Computed values

[r2SCAN on r2SCAN+rVV10 geometries] a-GeSe2, one CH4 molecule, at one cell's bottleneck, centred 2.25 Å from the nearest atom of the undisturbed glass, closest contact H to Se 2.77 Å (remark: not checked against measurements; a learned potential made the glass): energy barrier for permeation from the gas phase to the highest saddle point on the most favourable path through the glass = 0.97 eV, diffusion barrier (highest point on the lowest-barrier path through the glass, relative to the lowest-energy site) = 1.03 eV